Simulation summary

According to r²SCAN, BaZn2N2 (space group P-3m1) has a crystallographic density D_x of 6.71 g cm⁻³, an energy relative to competing phases of 133 meV per atom and a crystal binding energy relative to isolated atoms of 3.21 eV/atom.
At the r²SCAN level, CaAuAl (space group Pnma, orthorhombic) shows a crystallographic density D_x of 6.88 g cm⁻³, an energy relative to competing phases of -48 meV per atom, a crystal binding energy relative to isolated atoms of 3.78 eV/atom and a total density of states (TDOS) at E_F of 0.34 per eV per atom.
At the r²SCAN level, NaDyPb2 (space group Fm-3m, cubic) shows a crystallographic density D_x of 8.95 g cm⁻³, an energy relative to competing phases of 107 meV per atom and a total density of states (TDOS) at E_F of 0.49 per eV per atom.
At the r²SCAN+rVV10 level, MgPtSi (space group Pnma, orthorhombic) shows a crystallographic density D_x of 8.63 g cm⁻³, an energy relative to competing phases of -6 meV per atom, a crystal binding energy relative to isolated atoms of 5.01 eV/atom and a total density of states (TDOS) at E_F of 0.27 per eV per atom.
According to r²SCAN, K2MgF4 (space group Fd-3m, cubic) has a crystallographic density D_x of 2.47 g cm⁻³ and a crystal binding energy relative to isolated atoms of 4.23 eV/atom. In the lab, K2MgF4 (I4/mmm) shows a density of 2.88 g/cm³ (pycnometry).
According to r²SCAN, FrB3O5 (space group P2_12_12_1, orthorhombic) has a crystallographic density D_x of 4.42 g cm⁻³ and an energy relative to competing phases of -44 meV per atom.
At the r²SCAN level, La3Po4 (space group I4_1/amd, tetragonal) shows a crystallographic density D_x of 7.46 g cm⁻³, an energy relative to competing phases of 98 meV per atom, a crystal binding energy relative to isolated atoms of 4.38 eV/atom and a total density of states (TDOS) at E_F of 0.69 per eV per atom.
According to r²SCAN, CsCl-type YbZn has a crystallographic density D_x of 8.87 g cm⁻³, an energy relative to competing phases of -57 meV per atom, a crystal binding energy relative to isolated atoms of 2.14 eV/atom and a total density of states (TDOS) at E_F of 0.89 per eV per atom.
According to r²SCAN+rVV10, BaAuTl3 (space group I4mm, tetragonal) has a crystallographic density D_x of 10.67 g cm⁻³, an energy relative to competing phases of 7 meV per atom, a crystal binding energy relative to isolated atoms of 3.02 eV/atom and a total density of states (TDOS) at E_F of 0.49 per eV per atom.
At the r²SCAN level, CsBOF2 (space group Cmc21) shows a crystallographic density D_x of 3.91 g cm⁻³, an energy relative to competing phases of 35 meV per atom and a crystal binding energy relative to isolated atoms of 5.25 eV/atom.
At the r²SCAN level, cubic Ag2O (space group Pn-3m) shows a crystallographic density D_x of 7.15 g cm⁻³, an energy relative to competing phases of -10 meV per atom and a crystal binding energy relative to isolated atoms of 3.01 eV/atom. In the lab, it shows a density of 7.14 g/cm³ (cubic, 289.65 K) and a cohesive energy of 849.32 kJ/mol (enthalpy of atomisation at 298.15 K).
According to r²SCAN+rVV10, Sb(TeO3)Br (space group P3m1, trigonal) has a crystallographic density D_x of 5.41 g cm⁻³, an energy relative to competing phases of 96 meV per atom and a crystal binding energy relative to isolated atoms of 3.62 eV/atom.
According to r²SCAN+rVV10, BCTSe (BaCu2SnSe4) (space group Ama2, orthorhombic) has a crystallographic density D_x of 5.56 g cm⁻³, an energy relative to competing phases of 4 meV per atom and a crystal binding energy relative to isolated atoms of 3.97 eV/atom. Experimentally, BaCu2SnSe4 (Ama2) has a density of 5.555 g/cm³ (orthorhombic, calculated from X-ray cell).
According to r²SCAN, Ti3In5 (space group Cmmm) has a crystallographic density D_x of 7.47 g cm⁻³, an energy relative to competing phases of 82 meV per atom, a crystal binding energy relative to isolated atoms of 3.43 eV/atom and a total density of states (TDOS) at E_F of 0.56 per eV per atom.
According to r²SCAN, B2 ZrPd (space group Pm-3m, cubic) has a crystallographic density D_x of 8.82 g cm⁻³, an energy relative to competing phases of 104 meV per atom, a crystal binding energy relative to isolated atoms of 5.46 eV/atom and a total density of states (TDOS) at E_F of 1.09 per eV per atom.
According to r²SCAN+rVV10, YHg3 (space group P63/mmc) has a crystallographic density D_x of 12.55 g cm⁻³, an energy relative to competing phases of -59 meV per atom, a crystal binding energy relative to isolated atoms of 2.11 eV/atom and a total density of states (TDOS) at E_F of 0.45 per eV per atom.
According to r²SCAN, rocksalt yttrium monosulphide has a crystallographic density D_x of 4.76 g cm⁻³, an energy relative to competing phases of -45 meV per atom, a crystal binding energy relative to isolated atoms of 5.80 eV/atom and a total density of states (TDOS) at E_F of 0.45 per eV per atom. Experiment gives YS (Fm-3m) a density of 4.92 g/cm³ (cubic).
At the r²SCAN+rVV10 level, Tl3SI (space group R3c, rhombohedral) shows a crystallographic density D_x of 7.03 g cm⁻³ and a crystal binding energy relative to isolated atoms of 2.69 eV/atom.
At the GGA-PBE level, LaAu2Cd (space group Fm-3m, cubic) shows a crystallographic density D_x of 11.33 g cm⁻³, an energy relative to competing phases of -38 meV per atom, a crystal binding energy relative to isolated atoms of 3.43 eV/atom and a total density of states (TDOS) at E_F of 0.84 per eV per atom.
According to r²SCAN+D4, Ge2ON2 (space group Cmc21) has a crystallographic density D_x of 4.61 g cm⁻³ and an energy relative to competing phases of 21 meV per atom.
At the r²SCAN level, Hf6FeSb2 (space group P-62m, hexagonal) shows a crystallographic density D_x of 12.28 g cm⁻³, an energy relative to competing phases of -17 meV per atom, a crystal binding energy relative to isolated atoms of 5.76 eV/atom and a total density of states (TDOS) at E_F of 0.72 per eV per atom.
According to r²SCAN+rVV10, VOBr (space group Pmmn) has a crystallographic density D_x of 4.54 g cm⁻³, an energy relative to competing phases of 16 meV per atom and a crystal binding energy relative to isolated atoms of 5.09 eV/atom. When it is measured, the density is 4.53 g/cm³ (X-ray density).
According to r²SCAN, Ca2ZnN2 (space group I4/mmm) has a crystallographic density D_x of 3.61 g cm⁻³, an energy relative to competing phases of -120 meV per atom and a crystal binding energy relative to isolated atoms of 3.91 eV/atom.
At the r²SCAN level, RbHTeO3 (space group P-1, triclinic) shows a crystallographic density D_x of 4.23 g cm⁻³, an energy relative to competing phases of 4 meV per atom and a crystal binding energy relative to isolated atoms of 3.67 eV/atom.
According to r²SCAN, silver monoxide (AgO) (space group Pm-3n, cubic) has a crystallographic density D_x of 7.91 g cm⁻³, an energy relative to competing phases of 37 meV per atom, a crystal binding energy relative to isolated atoms of 2.97 eV/atom and a total density of states (TDOS) at E_F of 0.66 per eV per atom. In the lab, AgO (monoclinic, P21/c) shows a density of 7.713 g/cm³ (298 K, X-ray density).
According to r²SCAN, BaZn13 (space group Fm-3c, cubic) has a crystallographic density D_x of 7.24 g cm⁻³, an energy relative to competing phases of -51 meV per atom, a crystal binding energy relative to isolated atoms of 1.73 eV/atom and a total density of states (TDOS) at E_F of 0.15 per eV per atom.
According to r²SCAN, YRhPdPb (space group F-43m) has a crystallographic density D_x of 10.83 g cm⁻³, an energy relative to competing phases of 61 meV per atom, a crystal binding energy relative to isolated atoms of 4.76 eV/atom and a total density of states (TDOS) at E_F of 0.61 per eV per atom.
At the r²SCAN+D4 level, HfSeCl2 (space group Immm) shows a crystallographic density D_x of 5.14 g cm⁻³ and an energy relative to competing phases of 225 meV per atom.
According to r²SCAN, LiCa3Ag2Pb3 (space group P-6m2, hexagonal) has a crystallographic density D_x of 6.90 g cm⁻³, an energy relative to competing phases of 8 meV per atom, a crystal binding energy relative to isolated atoms of 2.95 eV/atom and a total density of states (TDOS) at E_F of 0.19 per eV per atom.
According to r²SCAN+rVV10, LaBi2O4Cl (space group P4/mmm) has a crystallographic density D_x of 7.76 g cm⁻³, an energy relative to competing phases of -57 meV per atom and a crystal binding energy relative to isolated atoms of 5.00 eV/atom.
According to r²SCAN, ScCuBe4 (space group F-43m, cubic) has a crystallographic density D_x of 3.64 g cm⁻³, an energy relative to competing phases of 194 meV per atom, a crystal binding energy relative to isolated atoms of 3.88 eV/atom and a total density of states (TDOS) at E_F of 0.63 per eV per atom.
According to r²SCAN, niobyl phosphate (NbO(PO4)) (space group C2/m, monoclinic) has a crystallographic density D_x of 3.64 g cm⁻³, an energy relative to competing phases of 40 meV per atom and a crystal binding energy relative to isolated atoms of 6.09 eV/atom.